Ga2Sn2Bi(100) slab (space group P4/mbm, No. 127), 8.6 Å film by HSE06 hybrid DFT → DOS near E_F (about ±0.2 eV) 0.375 states/eV per atom